Calculations on NaCd2InBr6 (R3) with MACE-MPA-0 (machine-learned potential) yield a bulk modulus of 22 GPa.

Calculations on Gd3KNa2S6 (C2/m) with r2SCAN yield a bulk modulus of 46 GPa.